Calculated properties

Within GW (G0W0@LDA), RbNbO₃ (rubidium niobate) (P4mm) (remark: doubtful: the cells may differ in a second way, such as a distortion that only some of them made, so their differences needn't come from the stated change) is found to have a calculated energy band gap of 3.37 eV. Ru3Ni2 (P-3m1) was studied in r2SCAN meta-GGA, where its calculated energy band gap equals 0.00 eV. Cu₃TeS₃Cl (R3m) was studied in PW91, where its calculated energy band gap equals 0.70 eV. Within GW (G0W0@LDA), ordered CsCl₀.₅Br₀.₅ (P4/mmm) ((001) biaxial strain, ε = +3.6%) is found to have a calculated energy band gap of 6.86 eV. half-Heusler ZrCoAs was studied in GW (G0W0@PBEsol), where its calculated energy band gap equals 1.39 eV. When SnO2 (P42/mnm) is measured, the band gap is 3.6 eV (n-type). rutile SnO2 (P42/mnm) was studied in r2SCAN meta-GGA, where its calculated energy band gap equals 1.75 eV. Within HSE06@PBE, Al3As2Sb (Imm2) (+1% biaxial strain in the (001) plane) is found to have a calculated energy band gap of 1.65 eV. Zr4InAlN2 (P-6m2) (+1% biaxial strain in the (0001) plane) was studied in DFT (PBEsol), where its calculated energy band gap equals 0.00 eV. Within PBEsol+SOC, ZrVSi₄ (P2) is found to have a calculated energy band gap of 0.00 eV. Li₂Ga (Cmcm) ((010) biaxial strain, ε = +1.5%) was studied in DFT-LDA, where its calculated energy band gap equals 0.00 eV. A sheet of GaSe (gallium monoselenide) was studied in r2SCAN meta-GGA, where its calculated energy band gap equals 2.46 eV. SbB₂N₃ (Cmcm) was studied in PBE+D2, where its calculated energy band gap equals 0.00 eV.